Computed values

crystal	symmetry	system	functional	remark	result
corundum (Al2O3)	-	niobium at the aluminum position, charge -1, spin 3/2, about C3 symmetry, nucleus: O with 4 Al at 1.85 to 2.00 Å, 3.23 Å from the atom with the most spin, mean of 3 alike	r²SCAN on HSE06 geometries	in a test radical the isotropic part was over 25% off the all-electron value	isotropic ¹⁷O hyperfine coupling a -1.50 MHz; axial ¹⁷O hyperfine coupling b (A∥ = a + 2b) -0.52 MHz
monoclinic O2Zr	No. 14	chromium at the zirconium position, charge 0, spin 1, about C1 symmetry, nucleus: O with 1 Cr at 1.88 Å and 2 Zr at 2.08 Å, 1.88 Å from the atom with the most spin	DD-PBE0 on HSE06 geometries	-	isotropic ¹⁷O hyperfine coupling a 1.02 MHz; axial ¹⁷O hyperfine coupling b (A∥ = a + 2b) 3.92 MHz; quadrupole coupling eQVzz/h of ¹⁷O -3.45 MHz; net spin on the atom (in its Voronoi cell) 0.021 electrons
monoclinic HfO2	No. 14	selenium at the oxygen position, charge +3, spin 1/2, on the O site with 3 Hf at a mean 2.08 Å, about C1 symmetry, nucleus: O with 1 Se at 1.98 Å and 3 Hf at 2.13 to 2.24 Å, 1.98 Å from the atom with the most spin	PBEsol on HSE06 geometries	this charge is never the stable one	isotropic ¹⁷O hyperfine coupling a -18.1 MHz; axial ¹⁷O hyperfine coupling b (A∥ = a + 2b) -13.1 MHz; quadrupole coupling eQVzz/h of ¹⁷O -4.84 MHz; net spin on the atom (in its Voronoi cell) 0.085 electrons
HfSiO4	I41/amd	F on O's site next to Si on Hf's site, charge +2, spin 1/2, about C1 symmetry, nucleus: O with 1 Si at 1.64 Å and 2 Hf at 2.15 to 2.23 Å, 2.55 Å from the atom with the most spin	DD-PBE0 on HSE06 geometries	-	isotropic ¹⁷O hyperfine coupling a -16.1 MHz; axial ¹⁷O hyperfine coupling b (A∥ = a + 2b) -15.9 MHz; net spin on the atom (in its Voronoi cell) 0.089 electrons